DFT results

| formula | space group | system | functional | result |
|---|---|---|---|---|
| Sc3Pt2Ga3 | P-62m | (10-10) surface, 18.3 Å film | r2SCAN+SOC | D(E) averaged from about 0.2 eV below to about 0.2 eV above EF 0.557 states/eV per atom |
| Ca2MnI6 | - | Te_I defect in a sheet, site fraction 1/24 | HLE16 | M_tot per cell 21 μ_B; largest local spin magnetic moment μ_spin 4.618 μ_B |
| Ir2CoNi | I4/mmm | Zn_Co defect, Zn doping level: 20% | N12 | D(E) averaged from about 0.4 eV below to about 0.4 eV above EF 1.489 states/eV per atom; largest local spin magnetic moment μ_spin 0.001 μ_B |
| RaCoO6At | P312 | - | HSE12 | electron effective mass m* 0.77 m₀ |